Simulation summary

crystal	functional	remark	ΔE_ES for the exchange mechanism, E_TS(descent) − E_TS(terrace) [eV]
a single W adatom at an A step (with a square microfacet) of Ru(0001)	r2SCAN+rVV10	this method missed its lab check on barriers; the adatom is metastable, as it's lower once it enters or rearranges the surface; the slab's magnetism may be an artefact	0.009